formula; symmetry; case; method; remark; result
the transition state of the gas-phase oxidative addition RhCl(PF3)2 + N2H4 → Rh(NH2)2Cl(PF3)2; -; triplet path; ωB97X-D3(BJ); a structure keeps a stray imaginary mode; "breaking N-N bond distance 1.84 Å; breaking N···N Mayer bond order 0.62; Rh-N distance (shorter forming bond) 2.09 Å; Rh-N Mayer bond order (shorter forming bond) 0.59; Rh-N distance (longer forming bond) 2.10 Å; Rh-N Mayer bond order (longer forming bond) 0.59"
Cd2Hg; I4/mmm, tetragonal; after r2SCAN structural relaxation; PBEsol + Boltzmann transport with a constant mean free path; not checked against measurements; "relative resistivity change in a transverse magnetic field (orbital effect, averaged over three axes, B times mean free path of 100 T nm) 2.2 %; relative resistivity change in a transverse magnetic field (orbital effect, averaged over three axes, B times mean free path of 1000 T nm) 46 %; longitudinal orbital MR ratio [ρ(B) − ρ(0)]/ρ(0) at Bℓ = 100 T nm, three-axis mean 1.6 %; longitudinal orbital MR ratio [ρ(B) − ρ(0)]/ρ(0) at Bℓ = 1000 T nm, three-axis mean 25 %"
gaseous SiEt2Cl2; -; name: dichlorodiethylsilane; ωB97M-V without VV10//ωB97X-D3(BJ); -; permanent dipole moment 2.33 D
substitutional N at the O site in an amorphous ZrO2 stack between TiN(001) electrodes; -; 2.1 Å from the terminating plane of the electrode at interface 1, local bonding 1 Ti + 3 Zr, density per area 8.6×10¹³ cm⁻²; LAK; "one site in one model; includes another atom's leaving its site; includes a wider rearrangement of the stack; not checked against measurements"; formation energy at the Fermi energy of the electrode, using N2 and O2 molecules as chemical potential references 2.49 eV
AlBr_ads → Al_ads + Br_ads on the (110) surface of tungsten; -; -; r²SCAN+rVV10//rev-vdW-DF2; "the same calculation in rev-vdW-DF2 missed its lab check; an earlier saddle may be higher"; "reaction barrier measured from the adsorbed reactant 0.25 eV; TS energy vs. gas-phase reactant -3.16 eV"
GaAs (gallium(III) arsenide); -; gallium-site scandium, charge state 0, 1×10²⁰ defects per cm³; PBEsol (partly with r²SCAN force constants) + T-matrix and Boltzmann transport; "the same calculation in r2SCAN missed its lab check; from a small supercell, whose images affect the defect strongly"; "average phonon-defect scattering rate at 0.5 THz due to the mass difference only 0.0017 ns⁻¹; average phonon-defect scattering rate at 1 THz due to the mass difference only 0.034 ns⁻¹; average phonon-defect scattering rate at 1.5 THz due to the mass difference only 0.29 ns⁻¹; average phonon-defect scattering rate at 2 THz due to the mass difference only 2.1 ns⁻¹; average phonon-defect scattering rate at 3 THz due to the mass difference only 8.5 ns⁻¹; average phonon-defect scattering rate at 4 THz due to the mass difference only 1.2 ns⁻¹"
surface reaction Si2H6* + I* → SiH3SiH2* + HI* on the Si-terminated TaSi2(10-12) surface; -; -; optB88-vdW//rev-vdW-DF2; "not checked against measurements; an adsorbate has partly split; the surface itself rearranges"; surface reaction energy ΔE, each adsorbate in its own cell 1.33 eV
reaction Ir(acac)2* → Ir(acac)* + acac* on Si-terminated IrSi(011) (axes b < a < c); -; acac: acetylacetonate; optB88-vdW//rev-vdW-DF2; this method puts whole depositions too far uphill; surface reaction energy ΔE, each adsorbate in its own cell -0.28 eV
a-Al2O3 functionalized with OH at 7.2 groups/nm²; -; "F atom (in ClF; bonded to Cl) of reacted ClF3 (split into ClFO (with O from the slab, with no bond to the surface) and 2 × F (on Al)), adsorbed at a surface density of 0.90 × 10¹⁴ per cm²"; r²SCAN on r²SCAN+rVV10 geometries; "one small patch, and a learned potential made the glass; the surface is metastable, as it has a lower form; other products may be lower; less sure, as electrons probably drifted into a level that the hole pulls down"; "F Bader charge (core-hole state, incl. hole charge) 0.11 e; increase in the adsorbate's Bader electron population with the core hole (an overestimate of the charge transfer) 0.43"
bare (111)-oriented iridium surface; -; "O atom (bonded to C, and to Ir of the surface; one of 2 alike) of intact adsorbed W(CO)6, adsorbed at a surface density of 0.98 × 10¹⁴ per cm²"; r²SCAN+rVV10; at best metastable, as a reacted form is lower; "r(O-C) 1.22 Å; d(O–Ir_surf) 2.22 Å; height z (z = 0 at the top heavy atom of the adsorbate-free surface) 2.2 Å"
gas-phase reaction Ir(acac)3 + HF → IrF(acac)2 + Hacac; -; acac: acetylacetonato; PBE0-D3(BJ); not checked against measurements; "ΔH_rxn at 298 K 174.0 kJ/mol; ΔS of reaction at T = 298 K and p = 1 bar 92 J/(mol K)"
tetragonal germanium oxide; -; ruthenium at an interstitial site; DD-RSH-CAM; "a lower state may be missing; this method missed its lab check on levels"; FWHM at 300 K of the luminescence from electron capture by a centre of charge +3 0.68 eV
gaseous Mg(OH)2; -; name: dihydroxomagnesium; ωB97M-V//ωB97X-D3(BJ); -; E(cation, optimized) − E(cation, neutral geometry) -0.38 eV
L12 Al3Sc Σ5 (310)[001] STGB containing Ti substituted for Sc; -; solute coverage 1.89 atoms/nm²; LAK + Landauer transport; "the same calculation in r2SCAN missed its lab check on pure metals' clean boundaries; may not be converged"; "additional specific resistance due to the solute -0.050 fΩ m²; resistance–area product (RA) 1.76 fΩ m²; mean electron reflectance 50.3 %; Landauer conductance divided by cross-sectional area 0.2866 ×10¹⁵ S/m²"
Th at the coincidence interface of Ir(111) with β-Si3N4(0001); -; one solute atom per 1.60 nm², matched at 25:3 surface cells, rotated by 30°, Si3N4 strained by 3.2% and 3.2%; DFT (PBEsol); "not checked against measurements; an idealized interface, with no sites tried inside the Si3N4"; solute segregation energy to the lowest-energy site from a substitutional site in bulk Ir (negative if bound) -5.61 eV
amorphous 4:1:1 indium-gallium-zinc oxide; -; "Ga atom (bonded to 5 O; 2.96 Å from the defect) at an O vacancy holding one H (charge -1; as H on metal; the missing O was bonded to 2 In and 2 Ga; nearest metals Ga at 1.8 Å, Ga at 2.2 Å, In at 2.3 Å, In at 2.3 Å and Ga at 3.4 Å)"; LAK on r²SCAN geometries; "such values missed their lab check; a learned potential made the glass; the structure isn't a minimum in HSE06; it may ionize in a larger cell; metals trap two of the electrons, and in HSE06 such forms are almost never as stable as charge +1"; nuclear quadrupole coupling constant C_Q of ⁷¹Ga 24.1 MHz
•Si≡Si3 defect near the SiO2/Si(001) interface; -; 0.7 Å into the Si from interface 2, total charge +1, reaction: Si-H + H in a bond of the channel → bare Si + H2; HSE06 hybrid DFT; "one path at one site in one model; an end point may not be fully relaxed; this method missed its lab check"; "transition-state energy relative to the isolated neutral dangling bond, gas-phase H2 and a hole at the Si valence-band maximum 0.43 eV; energy of the final state with respect to the bare neutral dangling bond, a free H2 molecule and a hole at the silicon valence band maximum 0.11 eV"
bare (0001)-oriented ruthenium surface; -; "surface Ru atom (bonded to 9 Ru, and to Cl of the adsorbate; level with the adsorbate-free surface's top heavy atom; one of 7 alike) beside reacted Si2Cl6 (split into ClSi (on Ru), 3 × Cl (on Ru) and Cl2Si (on Ru)), adsorbed at a surface density of 0.99 × 10¹⁴ per cm²"; r²SCAN ΔSCF on r²SCAN+rVV10 geometries; "its lab check passed, but had no case like this; other products may be lower"; "Ru 3d5/2 core-electron binding energy (CEBE) from E_F on a scale anchored to one measured line 279.70 eV; ΔBE(Ru 3d5/2) vs. the substrate peak -0.29 eV; Ru 3d5/2 XPS shift due to initial-state effects, measured from the substrate's own peak -0.24 eV; relaxation contribution to the Ru 3d5/2 chemical shift with respect to the substrate peak -0.05 eV"
amorphous In-Ga-Zn oxide (In:Ga:Zn = 1:2:1); -; "O atom (bonded to 1 In and 2 Ga; 3.64 Å from the defect) (the lower in coupling of 2 such) at interstitial H (charge -1; as a hydroxyl; nearest metals Ga at 2.5 Å, Ga at 2.6 Å, Zn at 2.6 Å, In at 2.8 Å and Ga at 2.8 Å)"; LAK on r²SCAN geometries; "such values missed their lab check; a learned potential made the glass; it may ionize in a larger cell; metals trap two of the electrons, and in HSE06 such forms are almost never as stable as charge +1; the sign means little, as η is near 1"; NQCC C_Q for ¹⁷O 3.26 MHz
bare, unpassivated (110) NiAl; -; "surface Ni atom (bonded to 6 Al and 4 Ni, and to Al of the adsorbate; 0.2 Å below the adsorbate-free surface's top heavy atom) beside intact adsorbed AlMe2Cl, adsorbed at a surface density of 1.08 × 10¹⁴ per cm²"; PBEsol ΔSCF on r²SCAN+rVV10 geometries; its lab check passed, but had no case like this; "Ni 2p3/2 core-electron binding energy (CEBE) from E_F on a scale anchored to one measured line 852.93 eV; ΔBE(Ni 2p3/2) vs. the substrate peak 0.06 eV"
amorphous In-Ga-Zn oxide (In:Ga:Zn = 2:3:1); -; "Ga atom (neighbours O at 1.85, 1.86, 1.89 and 2.07 Å; H at 1.84 Å; nearest metal Zn at 2.94 Å; 1.84 Å from the defect) at an O vacancy holding one H (charge 0; as H on metal; the missing O was bonded to 1 In and 2 Ga; nearest metals In at 1.8 Å, Ga at 1.9 Å, Ga at 2.4 Å, Zn at 2.8 Å and In at 3.0 Å)"; LAK on r²SCAN geometries; "a learned potential made the glass; this form is never the stable one in HSE06"; "local s spin magnetization inside the PAW sphere 0.010 electrons; p-electron spin moment of the atom within its PAW sphere 0.018 electrons; d spin density integrated over the atom's PAW sphere 0.013 electrons"
reaction [Au(NH3)(H2O)3]³⁺ + NH3 ⇌ [Au(NH3)2(H2O)2]³⁺ + H2O in aqueous solution; -; -; ωB97M-V/C-PCM//B3LYP-D4 with no outer waters; the same calculation in ωB97M-V/SMD missed its lab check; log stability constant (log₁₀ K) at 25 °C 24.7
gas-phase ion-pair formation e⁻ + HfCl(OMe)3 → HfCl(OMe)2⁺ + OCH3⁻ + e⁻; -; -; PBE0-D3(BJ)//ωB97X-D3(BJ); not checked against measurements; thermochemical onset at 0 K 10.09 eV
the aqueous equilibrium [NbF5(H2O)2] + F⁻ ⇌ [NbF6]⁻ + 2 H2O; -; -; ωB97M-V/SMD//B3LYP-D4 with no outer waters; "this method missed its lab check; the method's mean absolute error on like measurements is 8.1 log units"; "log stability constant (log₁₀ K) at 25 °C 26.6; Δ_rG⦵(25 °C) -151.9 kJ/mol"